NbWO4 [P-6m2] (+1.5% biaxial strain in the (0001) plane) was studied in PBE+D3(BJ), where its calculated energy gap equals 0.0 eV.